Relaxed structures from a DFT study of interstitial H near the interface of orthorhombic HfO2(100) on amorphous SiO2

They can include metastable forms and reference structures, such as a clean host or a free molecule. Learned potentials proposed many of the starting structures, and made any amorphous part.

A periodic cell (HHf100O348Si74, charge -1), relaxed in HSE06:
523
Lattice="11.312 11.2991 0 -11.2096 11.2991 0 0 0 25.829" pbc="T T T"
O -1.621 7.981 0.003
O -0.118 10.246 0.03
O -0.034 21.532 0.039
O -4.501 12.418 0.076
O 2.938 17.312 0.148
O 2.858 6.037 0.162
O -6.314 7.649 0.223
O 4.911 7.685 0.223
O 6.776 12.378 0.164
O 0.324 6.767 0.334
O -4.022 8.863 0.295
O 7.226 8.861 0.264
O -1.964 13.224 0.259
O 9.332 13.213 0.296
O 0.399 18.074 0.314
O -8.803 10.925 0.384
O 2.423 10.937 0.393
O -6.35 15.47 0.433
O 4.927 15.45 0.425
Hf -2.183 4.12 0.949
Hf 1.086 4.96 0.944
Hf -8.796 13.146 0.944
Hf 2.445 13.138 0.947
Hf -2.136 15.411 0.92
Hf 1.14 16.262 0.935
Hf -7.703 9.296 1.069
Hf 3.528 9.32 1.11
Hf -0.01 8.591 1.172
Hf -4.461 10.746 1.198
Hf 0.047 19.878 1.184
Hf 4.611 5.902 1.275
Hf 6.809 10.689 1.282
Hf -5.305 14.107 1.314
Hf 4.675 17.178 1.284
Hf -3.062 7.387 1.404
Hf -0.817 11.934 1.402
Hf 10.486 11.916 1.432
Hf 5.931 14.093 1.357
Hf -3.012 18.687 1.386
O -2.524 10.715 1.74
O -0.394 3.703 1.845
O 8.766 10.717 1.756
O -6.972 12.911 1.779
O 4.271 12.91 1.794
O -0.341 15.002 1.831
O -4.703 6.186 1.877
O 1.837 8.44 1.917
O -4.662 17.511 1.872
O 1.911 19.737 1.89
O 2.018 3.401 2.433
O -5.913 10.069 2.382
O 5.313 10.064 2.422
O 0.976 12.4 2.436
O -3.533 14.643 2.411
O 7.722 14.625 2.419
O 2.065 14.699 2.433
O 0.948 1.098 2.453
O -1.359 7.908 2.545
O -1.323 19.214 2.544
O -2.402 5.593 2.575
O -7.103 7.893 2.64
O -2.358 16.906 2.566
O 3.227 5.576 2.66
O 4.142 7.894 2.651
O -0.282 10.205 2.659
O -4.731 12.338 2.687
O 6.512 12.321 2.732
O 3.27 16.875 2.656
O -0.207 21.495 2.671
O 0.773 17.43 2.938
O 0.728 6.111 2.952
O -3.761 8.591 3.023
O 7.48 8.658 2.978
O -8.229 10.689 3.022
O 3.011 10.694 3.011
O -5.905 15.293 3.035
O 5.345 15.299 3.035
O -1.489 1.628 3.112
O -1.45 12.935 3.098
Hf 0.268 2.844 3.606
Hf -4.228 5.101 3.638
Hf 2.41 7.295 3.612
Hf -6.6 11.821 3.578
Hf 4.642 11.816 3.603
Hf 0.309 14.142 3.593
Hf -4.179 16.399 3.626
Hf 2.471 18.603 3.6
Hf -2.029 9.66 3.696
Hf 9.244 9.665 3.702
Hf -5.619 8.564 3.949
Hf 3.434 4.056 3.999
Hf -0.992 6.281 4.007
Hf 5.635 8.56 3.96
Hf -9.988 10.839 3.97
Hf 1.246 10.841 3.961
Hf -3.291 13.119 4
Hf 7.977 13.112 4.015
Hf 3.471 15.362 4.008
Hf -0.945 17.581 4.001
O -0.956 4.225 4.521
O -5.458 6.502 4.48
O 5.808 6.505 4.479
O 1.251 8.759 4.505
O -3.195 11.063 4.516
O 8.074 11.061 4.53
O -7.719 13.261 4.456
O 3.538 13.271 4.464
O -0.907 15.527 4.513
O 1.307 20.053 4.502
O 0.515 1.286 5.014
O -1.724 8.078 5.042
O -6.209 10.323 5.004
O 5.046 10.32 5.019
O 0.56 12.587 5.006
O -3.932 14.864 5.046
O 7.327 14.858 5.05
O -1.675 19.377 5.04
O 2.746 5.802 5.11
O 2.79 17.108 5.107
O 1.677 3.536 5.208
O -2.823 5.808 5.198
O -7.329 8.055 5.237
O 3.93 8.052 5.243
O -0.59 10.343 5.238
O 1.721 14.838 5.212
O -2.771 17.109 5.199
O -0.531 21.639 5.247
O -5.054 12.602 5.288
O 6.21 12.596 5.311
O 0.178 6.514 5.718
O -4.34 8.798 5.683
O 6.926 8.796 5.677
O -8.805 11.045 5.716
O 2.455 11.05 5.704
O -2.082 13.326 5.745
O -6.552 15.55 5.717
O 4.705 15.552 5.718
O 0.223 17.812 5.72
O 9.182 13.323 5.754
Hf 0.071 8.601 6.246
Hf 0.125 19.896 6.25
Hf -2.192 4.072 6.277
Hf 4.555 6.322 6.26
Hf -4.439 10.856 6.254
Hf 6.825 10.852 6.267
Hf -8.913 13.092 6.256
Hf 2.341 13.091 6.257
Hf -2.143 15.374 6.272
Hf 4.604 17.623 6.259
Hf 1.359 5.111 6.641
Hf -3.179 7.398 6.575
Hf -7.624 9.638 6.595
Hf 3.632 9.642 6.596
Hf -0.894 11.928 6.589
Hf 10.374 11.926 6.596
Hf -5.375 14.169 6.644
Hf 5.881 14.168 6.65
Hf 1.405 16.413 6.644
Hf -3.124 18.697 6.58
O -4.866 6.205 7.106
O 1.91 8.524 7.126
O -4.811 17.507 7.107
O 1.961 19.821 7.131
O -0.364 3.959 7.162
O -2.626 10.788 7.156
O 8.639 10.79 7.167
O -7.096 13.036 7.176
O 4.156 13.039 7.182
O -0.319 15.261 7.164
O 0.828 1.134 7.575
O -1.403 7.928 7.622
O -5.87 10.205 7.628
O 5.388 10.204 7.633
O 0.872 12.434 7.572
O -1.348 19.229 7.627
O 3.143 5.641 7.675
O -3.603 14.728 7.7
O 7.655 14.724 7.699
O 3.19 16.941 7.675
O -2.519 5.661 7.811
O -7.001 7.943 7.838
O 4.261 7.945 7.837
O -0.269 10.172 7.788
O -2.466 16.965 7.822
O -0.214 21.472 7.802
O 1.985 3.376 7.906
O -4.711 12.454 7.935
O 6.544 12.453 7.949
O 2.027 14.677 7.917
O 0.766 6.236 8.332
O -3.764 8.525 8.323
O 7.5 8.53 8.323
O 0.813 17.536 8.34
O -1.521 1.736 8.415
O -8.192 10.776 8.362
O 3.064 10.78 8.357
O -1.475 13.038 8.412
O -5.97 15.239 8.411
O 5.284 15.236 8.416
Hf -2.073 9.695 8.848
Hf 0.186 2.864 8.92
Hf -4.344 5.19 8.886
Hf 2.496 7.397 8.852
Hf 9.193 9.695 8.859
Hf -6.487 11.934 8.925
Hf 4.767 11.935 8.932
Hf 0.225 14.168 8.923
Hf -4.29 16.493 8.889
Hf 2.546 18.693 8.859
Hf -10.039 10.773 9.133
Hf 1.214 10.778 9.124
Hf -1.092 6.388 9.157
Hf -1.041 17.687 9.172
Hf 3.414 4.018 9.327
Hf -5.583 8.663 9.271
Hf 5.679 8.667 9.27
Hf -3.314 13.214 9.326
Hf 7.952 13.207 9.327
Hf 3.46 15.312 9.334
O 1.204 8.726 9.633
O 1.257 20.022 9.649
O -5.59 6.569 9.673
O 5.676 6.574 9.671
O -0.986 4.32 9.809
O -0.934 15.622 9.826
O -3.019 11.213 9.939
O 8.242 11.208 9.946
O -7.689 13.246 9.968
O 3.563 13.243 9.98
O 0.641 1.212 10.081
O 0.676 12.514 10.081
O 2.72 5.811 10.231
O -1.704 8.128 10.204
O -6.116 10.428 10.218
O 5.146 10.43 10.219
O 2.766 17.103 10.238
O -1.648 19.429 10.218
O -0.601 10.334 10.318
O -0.542 21.634 10.342
O -2.884 5.94 10.367
O -3.939 14.998 10.388
O 7.325 14.988 10.38
O -2.829 17.242 10.386
O -7.394 8.16 10.512
O 3.867 8.167 10.507
O 1.6 3.525 10.596
O -5.053 12.745 10.584
O 6.21 12.742 10.598
O 1.647 14.817 10.617
O -4.293 8.913 10.943
O 6.973 8.913 10.944
O -0.002 6.532 10.989
O -6.577 15.589 11.028
O 4.685 15.584 11.033
O 0.05 17.828 11.009
O -2.151 2.189 11.132
O -9.001 10.805 11.104
O 2.237 10.803 11.091
O -2.113 13.494 11.134
Hf 4.44 6.381 11.412
Hf 0.116 8.627 11.4
Hf 4.486 17.671 11.417
Hf 0.171 19.924 11.422
Hf -2.254 4.246 11.463
Hf -9.04 12.841 11.485
Hf 2.195 12.839 11.492
Hf -2.211 15.553 11.489
Hf -4.563 10.921 11.637
Hf 6.702 10.914 11.64
Hf -1.28 11.696 11.641
Hf 9.992 11.697 11.663
Hf 1.228 5.249 11.827
Hf -3.064 7.521 11.81
Hf 1.268 16.532 11.848
Hf -3.011 18.824 11.828
O -4.906 6.324 12.132
Hf -5.319 14.337 12.076
Hf 5.928 14.321 12.079
O -4.854 17.635 12.135
O 1.805 8.197 12.268
Hf -7.928 9.457 12.292
Hf 3.316 9.464 12.288
O 1.862 19.499 12.28
O -0.444 3.968 12.491
O -0.415 15.26 12.521
O 0.29 1.47 12.583
O -2.835 11.036 12.558
O 8.426 11.046 12.569
O 0.313 12.762 12.585
O 3.002 5.791 12.799
O -1.393 8.136 12.843
O 3.052 17.069 12.81
O -2.509 5.766 12.949
O -0.308 10.267 12.882
O -7.748 12.3 12.938
O 3.491 12.26 12.927
O -1.342 19.44 12.866
O -0.265 21.572 12.922
O 5.157 10.33 13.032
O -6.102 10.351 13.046
O -2.462 17.076 12.988
O -6.659 7.701 13.14
O 4.594 7.709 13.136
O 6.105 12.541 13.101
O -5.138 12.555 13.087
O 1.905 3.268 13.235
O -3.763 15.083 13.201
O 7.492 15.068 13.184
O 1.905 14.542 13.274
Si 0.294 2.858 13.387
Si 0.291 14.13 13.424
Si -5.177 7.185 13.546
Si 6.074 7.197 13.547
O -3.989 8.223 13.518
O 7.263 8.237 13.524
O 4.552 14.672 13.543
O -6.663 14.721 13.55
O 0.803 5.825 13.749
Si 4.81 11.775 13.742
Si -6.432 11.805 13.754
O 0.854 17.114 13.767
Si -0.949 9.237 13.973
Si -0.895 20.528 14.009
Si -3.468 5.112 14.105
Si -3.429 16.426 14.143
O -8.537 9.821 14.166
O 2.707 9.832 14.164
Si 2.278 6.112 14.291
Si 2.334 17.382 14.305
Si 3.176 3.51 14.35
Si 3.193 14.763 14.367
O -4.798 5.964 14.585
O -4.77 17.279 14.591
O -0.238 2.659 14.846
O 0.315 8.688 14.794
O 0.381 19.979 14.813
O -0.32 13.897 14.855
O 2.903 4.883 15.142
O 9.185 9.537 15.124
O -2.086 9.57 15.064
O 2.538 7.42 15.174
Si 1.877 8.903 15.172
O 2.943 16.143 15.157
O 2.606 18.696 15.175
Si 1.951 20.183 15.17
O -2.58 4.922 15.434
O 4.765 11.898 15.369
O -6.452 11.966 15.378
O 2.881 13.597 15.445
O -8.317 13.664 15.452
O -2.593 16.254 15.509
O -10.791 11.571 15.952
O 0.397 11.559 15.951
Si -0.193 1.741 16.173
Si -0.227 13.017 16.218
Si 4.108 13.049 16.333
O -1.797 7.302 16.377
Si -7.09 13.129 16.354
O 5.092 14.342 16.479
O -1.725 18.594 16.469
Si -2.104 8.894 16.551
O 9.571 12.821 16.57
O -6.079 14.397 16.555
Si -2.005 20.186 16.626
Si -1.88 5.722 16.67
O 1.775 9.504 16.693
O 1.872 20.787 16.691
O -1.726 12.768 16.755
Si -1.863 17.012 16.761
O -0.477 4.988 17.014
O -0.465 16.252 17.048
Si 0.517 10.43 17.133
Si 0.642 21.739 17.134
O 0.58 2.622 17.282
O -3.553 9.089 17.285
O -0.874 9.604 17.347
O 0.616 13.915 17.264
O 7.528 14.256 17.276
O 7.792 9.097 17.437
O -0.762 20.932 17.373
O -3.681 14.267 17.483
Si 6.068 14.759 17.693
O 3.669 12.641 17.844
O -7.598 12.721 17.838
Si 8.756 13.399 17.829
Si -5.152 14.79 17.829
O -2.668 5.493 18.043
Si -0.199 3.792 18.086
Si -2.495 13.356 18.058
Si -0.132 15.071 18.119
O 6.104 16.329 18.071
O -5.108 16.362 18.238
O -2.599 16.818 18.168
O -10.379 11.304 18.473
O 0.775 11.296 18.479
O -1.543 3.06 18.658
O 8.18 12.165 18.675
Si -4.159 8.845 18.799
O -1.419 14.334 18.791
Si -3.985 5.718 18.909
Si 7.09 8.854 18.906
O -3.103 12.167 18.944
O 5.586 13.945 18.997
O -4.119 7.279 19.096
O -5.69 13.947 19.086
Si -3.882 17.032 19.104
O 5.48 9.058 19.161
O -5.716 9.163 19.203
O 0.666 4.312 19.316
O 7.279 7.321 19.318
Si -7.041 13.11 19.334
Si 4.247 13.102 19.308
O 0.806 15.635 19.281
O 1.292 6.869 19.654
O 1.44 18.195 19.661
O -3.169 9.652 19.76
O 7.838 9.87 19.922
O 0.547 9.324 20.004
Si 0.335 10.908 19.988
Si 8.541 11.316 19.994
O 0.699 20.637 20.019
Si 0.454 22.21 19.966
O -6.733 11.734 20.075
O 4.671 11.797 20.124
Si -2.758 11.159 20.189
O 10.111 11.182 20.152
O -1.163 11.259 20.333
O 3.323 13.952 20.349
Si 1.275 16.733 20.333
O -3.815 5.04 20.358
Si 1.169 5.413 20.353
O -8.09 8.742 20.428
O 3.073 8.738 20.362
O -7.926 13.982 20.395
Si 1.55 8.209 20.525
O -3.732 16.337 20.543
Si 4.677 8.798 20.567
Si -6.482 8.868 20.623
Si 1.699 19.523 20.553
O 2.625 5.093 20.919
O 2.726 16.388 20.917
O -10.094 11.728 21.11
O 1.22 11.689 21.076
H -2.978 13.627 21.078
O 5.157 15.579 21.182
O -6.124 15.739 21.221
O -5.991 7.49 21.334
O 5.15 7.454 21.321
O 8.061 12.162 21.256
Si 3.599 3.925 21.425
Si 3.634 15.172 21.404
O 0.175 5.516 21.635
O -3.466 11.467 21.564
O 0.274 16.834 21.608
O 5.071 9.915 21.678
O -6.11 9.982 21.733
Si 4.741 11.478 21.711
Si -6.463 11.558 21.677
Si 6.65 15.896 21.654
Si -4.643 15.94 21.846
O 1.067 7.928 22.052
O 1.174 19.235 22.065
O -5.454 12.656 22.233
Si -3.805 13.052 22.177
O 7.338 14.561 22.226
Si 7.321 12.968 22.398
O -7.86 11.741 22.454
O 3.368 11.741 22.458
Si 1.784 11.944 22.547
O 5.82 12.392 22.485
Si -9.433 11.954 22.554
O -4.145 14.687 22.654
O -4.761 5.748 22.788
Si 0.438 6.621 22.796
Si 0.536 17.921 22.787
Si -5.759 7.026 22.864
Si 5.418 7.101 22.877
O -4.74 17.194 22.882
O 3.368 3.712 23.025
O 3.435 14.947 23.001
O 1.428 2.124 23.145
O 1.457 13.419 23.13
O 4.034 6.783 23.634
O 1.234 10.879 23.647
O 4.162 18.007 23.616
O -0.821 18.069 23.647
O -0.92 6.76 23.656
O 6.104 8.327 23.719
O -10.003 10.885 23.65
O -3.067 12.748 23.673
O -5.032 8.182 23.754
O 8.138 12.699 23.773
O 1.689 17.509 23.827
O 1.583 6.239 23.854
Si 2.535 2.861 24.114
Si 2.569 14.138 24.109
Si 2.896 18.253 24.628
Si 2.782 6.993 24.654
O 3.371 13.046 24.963
O -7.871 13.068 24.97
Si -3.31 13.263 25.135
O 2.719 19.773 25.144
Si -1.121 6.435 25.246
O 2.591 8.507 25.187
Si -5.374 8.676 25.229
Si 5.84 8.725 25.235
Si -10.103 11.074 25.23
Si 1.13 11.079 25.228
Si -1.053 17.741 25.234
Si 7.962 13.22 25.262
O 1.873 3.58 25.477
O -0.63 4.787 25.502
O 1.924 14.875 25.465
O -0.565 16.094 25.493
O -6.059 10.098 25.593
O -3.795 14.745 25.619
O 7.469 14.717 25.617
O 5.182 10.141 25.66
O 0.629 12.547 25.744
O 0.596 1.236 25.759
O -2.661 5.891 25.806
O -2.595 17.2 25.793
O -1.557 19.286 25.826
